When tetragonal AsCu₂O₄ (I4₁/amd) is calculated with HSE06 hybrid DFT, the calculated energy band gap is 0.00 eV.
When monoclinic Ga₂Te₅ (Cc) is calculated with r2SCAN+rVV10, the band gap pressure coefficient is -39.6 meV/GPa, the calculated bandgap volume deformation potential αV is 0.74 eV and the bulk modulus is 18.6 GPa.
We ran r2SCAN+rVV10 on tetragonal Cs₃Po₂Rb (P4̄m2) and found that its me* is 0.30 m₀.
When Rb3AgF7 (P4/mbm) is calculated with r2SCAN meta-GGA, the formation energy is -2.16 eV/atom.
When trigonal CaF₆GaIn (P312) is calculated with r2SCAN meta-GGA, the formation energy is -3.06 eV/atom.
When NaAuO2 (Cmcm) is calculated with r2SCAN meta-GGA, the dNN(Au–O) is 2.00 angstrom and the dNN(Na–O) is 2.37 angstrom.
We ran r2SCAN meta-GGA on tetragonal HfIr₂TiY (I4̄m2) and found that its ε″ (interband, 3 eV) is 14 and its ε″ (interband, 5 eV) is 12.
When monoclinic Ga₄Mn₃ (C2/m) is calculated with r2SCAN meta-GGA, the ρλ product along the least favorable axis is 38.2 ×10⁻¹⁶ Ω m².